Calculated properties

Sc2H3P3O9 (P6_3/m), -0.75% biaxial strain in the (0001) plane / r2SCAN meta-GGA / computed VBM–CBM gap: 5.33 eV